Formula	System	Theory	Remark	Result
CH₂CCHC + O → CHCCHC + OH reaction with all species adsorbed on Rh(111)	-	rev-vdW-DF2	not checked against measurements	surface reaction energy ΔE, each adsorbate in its own cell 0.30 eV
gaseous CuCl(CO)	name: carbonylchlorocopper	ωB97M-V//ωB97X-D3(BJ)	not checked against measurements	IP_vert 10.12 eV; adiabatic IP 10.01 eV; vertical electron affinity 0.42 eV; adiabatic EA 0.67 eV; vertical detachment energy of the anion 1.10 eV